First-principles data

We ran DFT (PBEsol) on Li2CdPbO4 (P2/m) (remark: doubtful: it relaxed to a cell whose proportions differ from the given one's by over 8%) and found that its polycrystalline shear modulus in the Voigt-Reuss-Hill approximation is 34.15 GPa, its E_Hill is 90.60 GPa, its isotropic Poisson ratio (VRH) is 0.326, its polycrystalline longitudinal sound velocity is 4.312 km/s and its aggregate shear-wave velocity VS is 2.189 km/s. We ran SevenNet-0 (machine-learned potential) on intermetallic La3Zn2Cd4 (C2/m, No. 12) and found that its polycrystalline shear modulus in the Voigt-Reuss-Hill approximation is 12.50 GPa, its E_Hill is 34.32 GPa, its isotropic Poisson ratio (VRH) is 0.373, its polycrystalline longitudinal sound velocity is 2.953 km/s, its aggregate shear-wave velocity VS is 1.330 km/s and its θD from elastic constants is 150.7 K.